DFT results

[r2SCAN+rVV10] 4H-type CdTiO3, stress-free, space group Cc (remark: not checked against measurements; the 4H hexagonal cell's phonons weren't tested): ⟨Cd–X⟩ bond length = 2.275 angstrom, effective number of neighbours coordinating cadmium = 5.1, ⟨Ti–X⟩ bond length = 1.955 angstrom, effective number of neighbours coordinating titanium = 5.7
[r2SCAN+rVV10] perovskite SrTiO3 with 1 Cd for Sr in 4 formula units, stress-free, space group Cm (remark: not checked against measurements): ⟨Cd–X⟩ bond length = 2.453 angstrom, shortest Cd bond length = 2.299 angstrom, effective number of neighbours coordinating cadmium = 6.4, greatest distance of any Cd atom from its ideal site = 0.07 angstrom, ⟨Sr–X⟩ bond length = 2.663 angstrom, shortest Sr bond length = 2.488 angstrom
[r2SCAN+rVV10] 180° DW on (11-20) in wurtzite-type CdSe, armchair IDB, +3% biaxial strain in the c-plane: mean Cd bond length in the bulk-like region of a domain = 2.672 angstrom, mean bond length of Cd at the wall = 2.681 angstrom, Cd mean bond length (moving domain wall, transition state) = 2.697 angstrom